First-principles data

With transition-state theory on optB88-vdW//r2SCAN+rVV10, we obtain for the reaction O-[C3H9Si]* + Ir(MeCp)(chd) → O-Ir(chd)* + [C3H9Si]MeCp (Ir(MeCp)(chd) = (1,3-cyclohexadiene)(methylcyclopentadienyl)iridium) at a full inhibitor layer of (dimethylamino)trimethylsilane (bound by SiMe3(NMe2) + H* → SiC3H9* + C2H7N; 2.8 per nm²), less one molecule per cell, on amorphous SiO$_{2}$ with 4.1 OH per 100 Å² of surface (1.45 nm² cell, gas at 10 Pa) (remark: not checked against measurements; from a constrained structure, not a true saddle; one patch of a glass that a learned potential made; the slab has a lower form; with estimated vibrations) a log10 of the rate constant of the reaction from the adsorbed state in s⁻¹ (250 °C) of -19.6.

Calculations on the reaction [C4H9S]* + Mo(NMe2)4 → NMe2* + [C4H9S]Mo(NMe2)3 (Mo(NMe2)4 = tetrakis(dimethylamido)molybdenum) at a full inhibitor layer of butanethiol (bound by BuSH → C4H9S* + ½ H2; 6.1 per nm²), less one molecule per cell, on W (110), bare (1.48 nm² cell, gas at 10 Pa) with transition-state theory on rev-vdW-DF2//r2SCAN+rVV10 (remark: not checked against measurements; from a constrained structure, not a true saddle; the reference layer relaxed to a lower form; with estimated vibrations) yield a log10 of the rate constant of the reaction from the adsorbed state in s⁻¹ (250 °C) of -47.3.

Calculations on the reaction N-H* + HfCl4 → N-HfCl3* + HCl at a full inhibitor layer of aniline (bound by aniline + NH2* → C6H6N* + NH3; 3.8 per nm²), less one molecule per cell, on aminated (001) surface of monoclinic HfO$_{2}$ with bridging NH$_{2}$ and OH densities of 3.8 and 3.8 nm⁻², respectively (1.06 nm² cell, gas at 10 Pa) with transition-state theory on ωB97M-V//r2SCAN+rVV10 (remark: not checked against measurements; the slab has a lower form; with estimated vibrations) yield a log10 of the rate constant of the reaction from the adsorbed state in s⁻¹ (250 °C) of -0.2.

With transition-state theory on rev-vdW-DF2//r2SCAN+rVV10, we obtain for the reaction Mo(CO)6 → MoC6O6(NH2)* (in which the surface's Si-N bond parts, with what it took from the surface in brackets) at a full inhibitor layer of octylphosphonic acid (bound by OctPO3H2 + NH2* → PC8H18O3* + NH3; 4.3 per nm²) on NH$_{2}$/NH-terminated amorphous Si$_{3}$N$_{4}$ (4.3 NH$_{2}$/nm², 4.3 NH/nm²) (1.16 nm² cell, gas at 10 Pa) (remark: not checked against measurements; from a constrained structure, not a true saddle; its edge-sharing tetrahedra may be unusually reactive; one patch of a glass that a learned potential made; other bonds change too; the slab has a lower form; with estimated vibrations) a log10 of the rate constant of the reaction from the adsorbed state in s⁻¹ (250 °C) of -68.5.

With transition-state theory on HSE06-D3(BJ)//r2SCAN+rVV10, we obtain for the reaction [C2H3O2]* + Ru(tmm)(CO)3 → [C2H3O2]Ru(tmm)(CO)2* + CO (Ru(tmm)(CO)3 = tricarbonyl(trimethylenemethane)ruthenium) at a full inhibitor layer of acetic acid (bound by AcOH + OH* → C2H3O2* + H2O; 4.1 per nm²) on Mo native oxide, modeled as a-MoO$_{3}$ with 4.1 OH/nm² (1.46 nm² cell, gas at 10 Pa) (remark: not checked against measurements; a structure isn't fully relaxed; from a constrained structure, not a true saddle; one patch of a glass that a learned potential made; the reference layer relaxed to a lower form; with estimated vibrations) a log10 of the rate constant of the reaction from the adsorbed state in s⁻¹ (250 °C) of -6.6.

Calculations on the reaction RuO4 → RuO3* + O* at a full inhibitor layer of methanesulfonic acid (bound by MeSO3H → CH3SO3* + ½ H2; 5.6 per nm²) on bare TiN(100) (1.78 nm² cell, gas at 10 Pa) with transition-state theory on optB88-vdW//r2SCAN+rVV10 (remark: not checked against measurements; from a constrained structure, not a true saddle; its electronic state is in doubt; the adsorbed precursor is ionized, so this holds only at about one per cell; with estimated vibrations) yield a log10 of the rate constant of the reaction from the adsorbed state in s⁻¹ (250 °C) of -30.4.

Calculations on the reaction O-H* + Ru(EtCp)(NC4H4) → O-Ru(NC4H4)* + EtCpH (Ru(EtCp)(NC4H4) = (ethylcyclopentadienyl)(pyrrolyl)ruthenium) on amorphous Al2O3 with 7.2 OH per nm² (1.11 nm² cell, gas at 10 Pa) with transition-state theory on ωB97M-V//r2SCAN+rVV10 (remark: r2SCAN+rVV10 missed its lab check on sticking probabilities; a lower path may exist; one patch of a glass that a learned potential made; the slab has a lower form) yield a log10 of the rate constant of the reaction from the adsorbed state in s⁻¹ (250 °C) of -15.0.

With transition-state theory on rev-vdW-DF2//r2SCAN+rVV10, we obtain for the reaction Ge-H* + MoCl5 → Ge-MoCl4* + HCl on Si0.5Ge0.5(100), with OH on each dimer's Si and H on its Ge, on alternate sides of the row (1.22 nm² cell, gas at 10 Pa) (remark: this method missed its lab check on sticking probabilities; a higher saddle may lie on the way; an unconfirmed saddle; one random arrangement of the alloy; with estimated vibrations) a log10 of the rate constant of the reaction from the adsorbed state in s⁻¹ (250 °C) of 5.4.

Calculations on the reaction [C4H7O]* + Ru(tmm)(CO)3 → [C4H7O]Ru(tmm)(CO)2* + CO (Ru(tmm)(CO)3 = tricarbonyl(trimethylenemethane)ruthenium) at a full inhibitor layer of butanal (bound by butanal → C4H7O* + ½ H2; 5.4 per nm²) on Pt (111), bare (1.67 nm² cell, gas at 10 Pa) with transition-state theory on optB88-vdW//r2SCAN+rVV10 (remark: not checked against measurements; from a constrained structure, not a true saddle; the reference layer relaxed to a lower form; with estimated vibrations) yield a log10 of the rate constant of the reaction from the adsorbed state in s⁻¹ (250 °C) of -30.0.

With transition-state theory on rev-vdW-DF2//r2SCAN+rVV10, we obtain for the reaction Ru(acac)3 → Ru(acac)2* + acac* (Ru(acac)3 = tris(acetylacetonato)ruthenium) at a full inhibitor layer of acetic acid (bound by AcOH → C2H3O2* + ½ H2; 7.6 per nm²) on Ru (0001), bare (1.57 nm² cell, gas at 10 Pa) (remark: not checked against measurements; a surface atom is drawn up, over an unknown barrier; from a constrained structure, not a true saddle; with estimated vibrations) a log10 of the rate constant of the reaction from the adsorbed state in s⁻¹ (250 °C) of -46.2.

Calculations on the reaction MoF6 → MoF5* + F* at a full inhibitor layer of butylphosphonic acid (bound by BuPO3H2 → PC4H10O3* + ½ H2; 5.9 per nm²) on Mo (110), bare (1.54 nm² cell, gas at 10 Pa) with transition-state theory on optB88-vdW//r2SCAN+rVV10 (remark: not checked against measurements; a structure isn't fully relaxed; each molecule is taken to wait as the bound ion; from a constrained structure, not a true saddle; its electronic state is in doubt; the adsorbed precursor is ionized, so this holds only at about one per cell; the inhibitors move aside, over an unknown barrier; with estimated vibrations) yield a log10 of the rate constant of the reaction from the adsorbed state in s⁻¹ (400 °C) of -35.8.

With transition-state theory on rev-vdW-DF2//r2SCAN+rVV10, we obtain for the reaction O-H* + Ru(EtCp)2 → O-Ru(EtCp)* + EtCpH (Ru(EtCp)2 = bis(ethylcyclopentadienyl)ruthenium) on disordered RuO2 layer on Ru(0001), with 3.8 OH per nm² (a model of ruthenium's native oxide) (1.57 nm² cell, gas at 10 Pa) (remark: this method missed its lab check on sticking probabilities; a lower path may exist; an upper limit; its electronic state is in doubt; one patch of a glass that a learned potential made; with estimated vibrations) a log10 of the rate constant of the reaction from the adsorbed state in s⁻¹ (250 °C) of -1.5.

With transition-state theory on optB88-vdW//r2SCAN+rVV10, we obtain for the reaction Si(nPr)(OMe)3 → Si(nPr)(OMe)2* + OMe* (Si(nPr)(OMe)3 = trimethoxy(propyl)silane) on amorphous WO$_{3}$ with 4.1 × 10¹⁴ OH/cm² (model of W native oxide) (1.46 nm² cell, gas at 10 Pa) (remark: r2SCAN+rVV10 missed its lab check on sticking probabilities; a higher saddle may lie on the way; an unconfirmed saddle; from a constrained structure, not a true saddle; one patch of a glass that a learned potential made; with estimated vibrations) a log10 of the rate constant of the reaction from the adsorbed state in s⁻¹ (250 °C) of 1.1.

With transition-state theory on rev-vdW-DF2//r2SCAN+rVV10, we obtain for the reaction HfCl4 → HfCl3* + Cl* at a full inhibitor layer of phenylphosphonic acid (bound by PhPO3H2 → PC6H6O3* + ½ H2; 4.7 per nm²) on Cu (111), bare (1.48 nm² cell, gas at 10 Pa) (remark: not checked against measurements; from a constrained structure, not a true saddle; the inhibitors move aside, over an unknown barrier; the top may be a constrained point on the way into the layer; with estimated vibrations) a log10 of the rate constant of the reaction from the adsorbed state in s⁻¹ (250 °C) of -20.9.

Calculations on the reaction O-[C4H12NSi]* + MoO2Cl2 → O-MoOCl2(O[C4H12NSi])* at a full inhibitor layer of bis(dimethylamino)dimethylsilane (bound by SiMe2(NMe2)2 + H* → SiC4H12N* + C2H7N; 2.3 per nm²) on hydroxylated monoclinic ZrO2(-111), with 4.5 bridging OH per nm² (1.33 nm² cell, gas at 10 Pa) with transition-state theory on HSE06-D3(BJ)//r2SCAN+rVV10 (remark: not checked against measurements; from a constrained structure, not a true saddle; the reference layer relaxed to a lower form; the top may be a constrained point on the way into the layer; with estimated vibrations) yield a log10 of the rate constant of the reaction from the adsorbed state in s⁻¹ (400 °C) of -0.8.

Calculations on the reaction RuCpEt(CO)2 → Ru(C5H5)(CO)2* + Et* (RuCpEt(CO)2 = dicarbonyl(cyclopentadienyl)(ethyl)ruthenium) on Co (0001), bare (0.84 nm² cell, gas at 10 Pa) with transition-state theory on optB88-vdW//r2SCAN+rVV10 (remark: r2SCAN+rVV10 missed its lab check on sticking probabilities; a lower path may exist; a structure isn't fully relaxed; with estimated vibrations) yield a log10 of the rate constant of the reaction from the adsorbed state in s⁻¹ (250 °C) of 8.0.

Calculations on the reaction Hf(NMe2)4 → Hf(NMe2)3* + NMe2* (Hf(NMe2)4 = tetrakis(dimethylamido)hafnium) at a full inhibitor layer of (dimethylamino)trimethylsilane (bound by SiMe3(NMe2) → SiC5H14N* + ½ H2; 1.9 per nm²) on bare cubic TaN(100), distorted (1.54 nm² cell, gas at 10 Pa) with transition-state theory on rev-vdW-DF2//r2SCAN+rVV10 (remark: not checked against measurements; from a constrained structure, not a true saddle; its electronic state is in doubt; the ideal slab's distortion is peculiar to this cell; the top is only an upper limit; the top may be a constrained point on the way into the layer; the top of the way in, as none of the reaction's own was located; with estimated vibrations) yield a log10 of the rate constant of the reaction from the adsorbed state in s⁻¹ (250 °C) of -2.3.

With transition-state theory on HSE06-D3(BJ)//r2SCAN+rVV10, we obtain for the reaction O-H* + Mo(NtBu)2(NMe2)2 → O-Mo(NtBu)(NHtBu)(NMe2)2* (Mo(NtBu)2(NMe2)2 = bis(tert-butylimido)bis(dimethylamido)molybdenum) on wurtzite CoO(0001) with 5.7 bridging OH per nm² (a model of cobalt's native oxide) (1.40 nm² cell, gas at 10 Pa) (remark: r2SCAN+rVV10 missed its lab check on sticking probabilities; with estimated vibrations) a log10 of the rate constant of the reaction from the adsorbed state in s⁻¹ (250 °C) of 8.7.

With transition-state theory on rev-vdW-DF2//r2SCAN+rVV10, we obtain for the reaction O-H* + MoO2Cl2 → O-MoOCl2(OH)* on hydroxylated rutile SnO$_{2}$(110) with terminal and bridging OH at 4.7 and 4.7 per nm² respectively (1.29 nm² cell, gas at 10 Pa) (remark: this method missed its lab check on sticking probabilities; a lower path may exist; other bonds change too; sensitive to the slab's thickness; with estimated vibrations) a log10 of the rate constant of the reaction from the adsorbed state in s⁻¹ (250 °C) of 9.0.

Calculations on the reaction MoOF3* + H2 → MoHF3(OH)* on amorphous Ta$_{2}$O$_{5}$ with 4.7 OH per nm² plus the O-MoOF$_{3}$* groups left by O-H* + MoOF$_{4}$ → O-MoOF$_{3}$* + HF (1.27 nm² cell, gas at 10 Pa) with transition-state theory on rev-vdW-DF2//r2SCAN+rVV10 (remark: not checked against measurements; one patch of a glass that a learned potential made; the precursor's own reaction is doubtful; the slab has a lower form; with estimated vibrations) yield a log10 of the rate constant of the reaction from the adsorbed state in s⁻¹ (250 °C) of -10.4.

Calculations on the reaction Si-H* + MoOCl4 → Si-Cl* + MoHOCl3 on Si(110), with one H on each top Si atom (1.25 nm² cell, gas at 10 Pa) with transition-state theory on rev-vdW-DF2//r2SCAN+rVV10 (remark: this method missed its lab check on sticking probabilities; an electron probably moves on adsorption; the path was followed in a higher electronic state; with estimated vibrations) yield a log10 of the rate constant of the reaction from the adsorbed state in s⁻¹ (250 °C) of -0.3.

Calculations on the reaction [C6H6N]* + Ru(EtCp)2 → EtCp* + [C6H6N]Ru(EtCp) (Ru(EtCp)2 = bis(ethylcyclopentadienyl)ruthenium) at a full inhibitor layer of aniline (bound by aniline + OH* → C6H6N* + H2O; 3.3 per nm²), less one molecule per cell, on OH-terminated hexagonal La$_{2}$O$_{3}$(0001) at a coverage of 10.0 OH nm⁻² (1.20 nm² cell, gas at 10 Pa) with transition-state theory on rev-vdW-DF2//r2SCAN+rVV10 (remark: not checked against measurements; from a constrained structure, not a true saddle; the constraint may raise the top; the slab has a lower form; the surface has many forms, and lower ones may exist; the true top may be higher; with estimated vibrations) yield a log10 of the rate constant of the reaction from the adsorbed state in s⁻¹ (250 °C) of -28.0.

Calculations on the reaction HfCl4 → HfCl3* + Cl* at a full inhibitor layer of butanethiol (bound by BuSH → C4H9S* + H*; 3.6 per nm²) on bare Si-Co-Si-terminated CoSi$_{2}$(111) surface (1.10 nm² cell, gas at 10 Pa) with transition-state theory on optB88-vdW//r2SCAN+rVV10 (remark: not checked against measurements; an unconfirmed saddle; with estimated vibrations) yield a log10 of the rate constant of the reaction from the adsorbed state in s⁻¹ (250 °C) of 7.5.